compound	system	theory	remark	result
a-InGaZnO4 (low density, 4.75 g/cc)	Zn atom (neighbours O at 1.92, 1.97 and 2.01 Å; nearest metal In at 2.77 Å; 5.1 Å from the defect) at an O vacancy (charge +1; the missing O was bonded to 2 In, 1 Ga and 1 Zn; nearest metals Ga at 1.9 Å, Zn at 2.4 Å, In at 2.7 Å, In at 2.8 Å and Zn at 3.4 Å)	r²SCAN	not checked against measurements; a learned potential made the glass; the isotropic part lacks core polarization; this form is never the stable one in HSE06	isotropic ⁶⁷Zn hyperfine coupling 244 MHz; principal ⁶⁷Zn hyperfine value (smallest in size) 231 MHz; principal ⁶⁷Zn hyperfine value (middle in size) 236 MHz; principal ⁶⁷Zn hyperfine value (largest in size) 264 MHz
adsorbed WF6 on TMS-capped α-cristobalite SiO2(101), 2.4 O-TMS/nm² and 2.4 OH/nm²	molecularly adsorbed at 0.61 per nm²	r2SCAN+rVV10	one of several forms of this termination	net Bader charge on the adsorbate -0.05 e; vacuum level shift on adsorption 0.09 eV
hydroxylated m-HfO2(-111) with terminal and bridging OH coverages of 2.3 and 2.3 nm⁻²	surface O atom (bonded to 3 Hf, and to Hf of the adsorbate; 1.1 Å below the adsorbate-free surface's top heavy atom) beside the adsorbed product of the step O-HfBr3* + H2O → O-HfBr2(OH)* + HBr (earlier: HfBr4 binds at O-H and loses Br as HBr), surface coverage 0.76 nm⁻²	HSE06 ΔSCF on r2SCAN+rVV10 geometries	its lab check passed, but had no case like this; the product may have lower forms	core-level O 1s binding energy (from the vacuum level of the adsorbate-free surface, calibrated to one measured line) 535.53 eV; core-level O 1s binding-energy shift (relative to the substrate's own line) 0.34 eV